DFT results

With scalar-relativistic r2SCAN, we obtain for a pair of neutral O and In atoms in vacuum (lowest-energy electronic solution found) an energy of the next electron configuration found above the lowest (0.7 Å apart) of 0.24 eV, an energy of the next electron configuration found above the lowest (0.8 Å apart) of 0.71 eV, an energy of the next electron configuration found above the lowest (0.9 Å apart) of 0.86 eV, an energy of the next electron configuration found above the lowest (1 Å apart) of 0.02 eV and an energy of the next electron configuration found above the lowest (1.8 Å apart) of 0.81 eV.
Calculations on a pair of neutral Mn and Pb atoms in vacuum (lowest-energy electronic solution found) with scalar-relativistic r2SCAN yield an energy of the next electron configuration found above the lowest (0.35 Å apart) of 0.29 eV, an energy of the next electron configuration found above the lowest (0.4 Å apart) of 1 eV, an energy of the next electron configuration found above the lowest (0.8 Å apart) of 0.89 eV, an energy of the next electron configuration found above the lowest (0.9 Å apart) of 0.29 eV, an energy of the next electron configuration found above the lowest (1 Å apart) of 0.07 eV and an energy of the next electron configuration found above the lowest (1.1 Å apart) of 0.36 eV.
With scalar-relativistic r2SCAN, we obtain for a pair of neutral Cl and Br atoms in vacuum (lowest-energy electronic solution found) an energy of the next electron configuration found above the lowest (0.8 Å apart) of 0.21 eV.
With scalar-relativistic r2SCAN, we obtain for a pair of neutral Mg and La atoms in vacuum (lowest-energy electronic solution found) an energy of the next electron configuration found above the lowest (1.3 Å apart) of 0.29 eV, an energy of the next electron configuration found above the lowest (1.4 Å apart) of 0.55 eV, an energy of the next electron configuration found above the lowest (1.5 Å apart) of 0.28 eV, an energy of the next electron configuration found above the lowest (1.6 Å apart) of 0.10 eV, an energy of the next electron configuration found above the lowest (1.8 Å apart) of 0.04 eV and an energy of the next electron configuration found above the lowest (2 Å apart) of 0.01 eV.
Calculations on a pair of neutral S and Nb atoms in vacuum (lowest-energy electronic solution found) with scalar-relativistic r2SCAN yield an energy of the next electron configuration found above the lowest (1.4 Å apart) of 0.22 eV, an energy of the next electron configuration found above the lowest (1.5 Å apart) of 0.18 eV, an energy of the next electron configuration found above the lowest (1.6 Å apart) of 0.19 eV, an energy of the next electron configuration found above the lowest (1.8 Å apart) of 0.28 eV and an energy of the next electron configuration found above the lowest (2 Å apart) of 0.38 eV.
With scalar-relativistic r2SCAN, we obtain for a pair of neutral P and Ti atoms in vacuum (lowest-energy electronic solution found) an energy of the next electron configuration found above the lowest (0.15 Å apart) of 0.45 eV, an energy of the next electron configuration found above the lowest (0.2 Å apart) of 0.08 eV, an energy of the next electron configuration found above the lowest (0.3 Å apart) of 1 eV, an energy of the next electron configuration found above the lowest (0.35 Å apart) of 0.44 eV, an energy of the next electron configuration found above the lowest (0.4 Å apart) of 0.13 eV and an energy of the next electron configuration found above the lowest (0.45 Å apart) of 0.47 eV.
With scalar-relativistic r2SCAN, we obtain for a pair of neutral Na and Ba atoms in vacuum (lowest-energy electronic solution found) an energy of the next electron configuration found above the lowest (0.2 Å apart) of 0.20 eV, an energy of the next electron configuration found above the lowest (0.25 Å apart) of 0.32 eV, an energy of the next electron configuration found above the lowest (0.3 Å apart) of 0.29 eV, an energy of the next electron configuration found above the lowest (0.35 Å apart) of 0.06 eV, an energy of the next electron configuration found above the lowest (0.4 Å apart) of 0.12 eV and an energy of the next electron configuration found above the lowest (0.45 Å apart) of 0.21 eV.
Calculations on a pair of neutral S and Te atoms in vacuum (lowest-energy electronic solution found) with scalar-relativistic r2SCAN yield an energy of the next electron configuration found above the lowest (0.25 Å apart) of 0.95 eV, an energy of the next electron configuration found above the lowest (0.3 Å apart) of 0.19 eV, an energy of the next electron configuration found above the lowest (0.35 Å apart) of 0.29 eV, an energy of the next electron configuration found above the lowest (0.45 Å apart) of 0.01 eV, an energy of the next electron configuration found above the lowest (0.6 Å apart) of 0.02 eV and an energy of the next electron configuration found above the lowest (0.7 Å apart) of 0.41 eV.
With scalar-relativistic r2SCAN, we obtain for a pair of neutral Kr and Rb atoms in vacuum (lowest-energy electronic solution found) an energy of the next electron configuration found above the lowest (1.3 Å apart) of 0.16 eV and an energy of the next electron configuration found above the lowest (1.4 Å apart) of 0.36 eV.
Calculations on a pair of neutral Zr and Lu atoms in vacuum (lowest-energy electronic solution found) with scalar-relativistic r2SCAN yield an energy of the next electron configuration found above the lowest (1.5 Å apart) of 0.29 eV, an energy of the next electron configuration found above the lowest (1.6 Å apart) of 0.03 eV, an energy of the next electron configuration found above the lowest (1.8 Å apart) of 0.36 eV, an energy of the next electron configuration found above the lowest (2 Å apart) of 0.04 eV, an energy of the next electron configuration found above the lowest (2.2 Å apart) of 0.01 eV and an energy of the next electron configuration found above the lowest (2.4 Å apart) of 0.15 eV.
Calculations on a pair of neutral Co and Ba atoms in vacuum (lowest-energy electronic solution found) with scalar-relativistic r2SCAN yield an energy of the next electron configuration found above the lowest (0.3 Å apart) of 0.56 eV, an energy of the next electron configuration found above the lowest (0.45 Å apart) of 0.84 eV, an energy of the next electron configuration found above the lowest (0.5 Å apart) of 0.34 eV, an energy of the next electron configuration found above the lowest (0.6 Å apart) of 0.50 eV, an energy of the next electron configuration found above the lowest (0.7 Å apart) of 0.25 eV and an energy of the next electron configuration found above the lowest (0.8 Å apart) of 0.78 eV.
With scalar-relativistic r2SCAN, we obtain for a pair of neutral Ti and Ga atoms in vacuum (lowest-energy electronic solution found) an energy of the next electron configuration found above the lowest (2 Å apart) of 0.51 eV and an energy of the next electron configuration found above the lowest (2.2 Å apart) of 0.58 eV.